| formula | system | theory | d(Al–O) of the new bond in the product [Å] | d(H–O) of the new bond in the product [Å] |
|---|---|---|---|---|
| hydroxylated α-cristobalite SiO2(101) (single silanols, 4.9 OH/nm²) | reaction O-AlMe2* + tBuOH → O-AlMe(OtBu)* + CH4 (co-reactant's ligand exchange; following O-H* + AlMe3 → O-AlMe2* + CH4; the grafted Al is bonded to one O and one OH of the surface), A_cell = 1.63 nm² | r²SCAN+rVV10 | 1.72 | 0.98 |